DFT results

slab model of the orthorhombic Pca21 HfO2 (001) surface (free-standing, 6 cation layers), polar axis c, with 2 × (O replaced by 2 F) on each face per 26 Å² cell, faces named by its polarization as cut by PBEsol on r2SCAN+rVV10 geometries (remark: not checked against measurements; the film left that phase as it relaxed, and what it became depends on the search) -> excess energy per surface area (mean of both faces, relative to the crystal and free HF and H2O at 0 K) -1.383 J/m², energy relative to the bulk monoclinic (P21/c) phase and free HF and H2O at 0 K -317.0 meV per cation, vacuum level at the polarization's positive face minus that at its negative face 0.00 eV
slab model of the orthorhombic Pca21 Hf0.5Zr0.5O2 (111) surface (free-standing, 3 cation layers), polar axis c, Hf and Zr in alternate planes, bare by one-shot HSE06 on r2SCAN+rVV10 orbitals and geometries (remark: not checked against measurements; includes the effect of the field from its faces' net charge) -> excess energy per surface area (mean of both faces, relative to the crystal) 1.237 J/m², energy relative to the bulk monoclinic (P21/c) phase 650.3 meV per cation